DFT results

Q: What does HSE06 give for an As substitutional on Al (AsAl) in ScAlO3 perovskite (1 in 8)?
A: The a-axis length is 5.258 angstrom, the cell length b is 7.328 angstrom, the unit cell dimension c is 4.957 angstrom, the average distance from the dopant site to its 6 nearest neighbors is 2.067 angstrom and the per-atom volume change ΔV/V0 is 3.259 %.

Q: What does r²SCAN give for a S substitutional on N (SN) (site 3 of 3) in Ti2HfCN2 (P-3m1) (1 in 16)?
A: The a-axis length is 3.121 angstrom, the unit cell dimension c is 15.22 angstrom, the average distance from the dopant site to its 6 nearest neighbors is 2.419 angstrom and the per-atom volume change ΔV/V0 is 2.144 %.

Q: What does r²SCAN give for a W substitutional on Sc (WSc) in Sc2Pd5Al (Pbam) (1 in 8)?
A: The a-axis length is 5.574 angstrom, the cell length b is 10.93 angstrom, the unit cell dimension c is 4.123 angstrom, the average distance from the dopant site to its 12 nearest neighbors is 2.792 angstrom and the per-atom volume change ΔV/V0 is -0.473 %.

Q: What does r²SCAN give for Sc substituting for Y in YCoSi (P4/nmm) (1 in 8)?
A: The a-axis length is 3.880 angstrom and the average distance from the dopant site to its 8 nearest neighbors is 2.791 angstrom.

Task: estimate the r²SCAN result for Sc2Mo2C3 (P-1).
Answer: a-axis length 3.198 angstrom, cell length b 5.468 angstrom, unit cell dimension c 5.705 angstrom, mass per unit volume 5.798 g/cm^3, mean nearest-neighbour distance 2.122 angstrom and mean bond length at the C site for 2-fold coordination 2.065 angstrom

Task: estimate the r²SCAN result for Cd substituting for Al (next to 4 Sb) in In4Al3As2Sb5 (Cm) (1 in 9).
Answer: a-axis length 7.664 angstrom, cell length b 4.426 angstrom, unit cell dimension c 25.61 angstrom, average distance from the dopant site to its 4 nearest neighbors 2.793 angstrom and per-atom volume change ΔV/V0 0.428 %

Task: estimate the GGA-PBEsol result for Co substituting for Ni (next to 3 B and 10 Ni) in Ni3B (P1) (1 in 24) (remark: doubtful: the cells may differ in a second way, such as a distortion that only some of them made, so their differences needn't come from the stated change).
Answer: a-axis length 4.158 angstrom, cell length b 6.244 angstrom, unit cell dimension c 6.241 angstrom, average distance from the dopant site to its 13 nearest neighbors 2.424 angstrom and per-atom volume change ΔV/V0 0.027 %

Q: What does r²SCAN give for Ga substituting for Ti in Ba2ZrTiO6 (Fm-3m) (1 in 4)?
A: The a-axis length is 8.196 angstrom, the average distance from the dopant site to its 6 nearest neighbors is 2.022 angstrom and the per-atom volume change ΔV/V0 is 0.200 %.

Task: estimate the r²SCAN result for HfZr2V2N5 (R-3m) (remark: not the ground state; doubtful).
Answer: a-axis length 3.146 angstrom and unit cell dimension c 37.28 angstrom

Q: What does r²SCAN give for a Ge substitutional on B (GeB) in SrYBS4 (P2_1/m) (1 in 4)?
A: The a-axis length is 6.311 angstrom, the cell length b is 6.365 angstrom, the unit cell dimension c is 7.967 angstrom, the average distance from the dopant site to its 4 nearest neighbors is 2.269 angstrom and the per-atom volume change ΔV/V0 is 3.670 %.

Task: estimate the GGA-PBEsol result for an Au substitutional on Zn (AuZn) (site 2 of 2) in MgSnZn2O4 (Cm) (1 in 8).
Answer: a-axis length 12.35 angstrom, cell length b 3.277 angstrom, unit cell dimension c 5.622 angstrom, average distance from the dopant site to its 4 nearest neighbors 2.350 angstrom and per-atom volume change ΔV/V0 5.932 %

Task: estimate the r2SCAN+D3(BJ) result for a S substitutional on Se (SSe) in InGa3Te3Se (P3m1) (1 in 4).
Answer: a-axis length 4.049 angstrom, unit cell dimension c 17.01 angstrom, average distance from the dopant site to its 3 nearest neighbors 2.552 angstrom and per-atom volume change ΔV/V0 -0.622 %